Calculated properties

[r2SCAN+rVV10] Au2Cu2Sn5 [R3m, #160]: mean absorption cross section per unit volume of a small sphere in water at wavelengths from 700 to 1350 nm = 2.1 μm² per μm³, mean absorption cross section per unit volume of a small sphere in water at wavelengths from 400 to 700 nm = 7.7 μm² per μm³
[r²SCAN] IrRh4Sc [C2/m, #12]: mean absorption cross section per unit volume of a small sphere in water at wavelengths from 700 to 1350 nm = 2.3 μm² per μm³, mean absorption cross section per unit volume of a small sphere in water at wavelengths from 400 to 700 nm = 10.1 μm² per μm³
[r2SCAN+rVV10] 1T-zirconium ditelluride: mean absorption cross section per unit volume of a small sphere in water at wavelengths from 700 to 1350 nm = 4.3 μm² per μm³, mean absorption cross section per unit volume of a small sphere in water at wavelengths from 400 to 700 nm = 17.5 μm² per μm³
[PBEsol] InPd4RhSe [P4/mmm, #123], wavelength: 633, thickness: 10: mean absorption cross section per unit volume of a small sphere in water at wavelengths from 700 to 1350 nm = 2.8 μm² per μm³, average interband ε2 from 800 to 2500 nm = 62.4
[r²SCAN] Ca3PdSr [Aem2, #39]: mean absorption cross section per unit volume of a small sphere in water at wavelengths from 700 to 1350 nm = 5.1 μm² per μm³, mean absorption cross section per unit volume of a small sphere in water at wavelengths from 400 to 700 nm = 57.6 μm² per μm³
[r²SCAN] LiPtSb [Pnma, #62]: mean absorption cross section per unit volume of a small sphere in water at wavelengths from 700 to 1350 nm = 5.3 μm² per μm³, mean absorption cross section per unit volume of a small sphere in water at wavelengths from 400 to 700 nm = 24.9 μm² per μm³
[r²SCAN] Pt6Si [P4/mmm]: mean absorption cross section per unit volume of a small sphere in water at wavelengths from 700 to 1350 nm = 4.0 μm² per μm³, mean absorption cross section per unit volume of a small sphere in water at wavelengths from 400 to 700 nm = 16.3 μm² per μm³
[r2SCAN+rVV10] Ti2AuN [P63/mmc]: mean absorption cross section per unit volume of a small sphere in water at wavelengths from 700 to 1350 nm = 4.5 μm² per μm³, mean absorption cross section per unit volume of a small sphere in water at wavelengths from 400 to 700 nm = 15.6 μm² per μm³